| Compound | Symmetry | Theory | Calculated Eg (direct) [eV] | Calculated band gap in the presence of spin-orbit coupling [eV] |
|---|---|---|---|---|
| Ba₂HgO₃ | R3̄m, no. 166 | HSE06 hybrid DFT | 3.52 | 3.44 |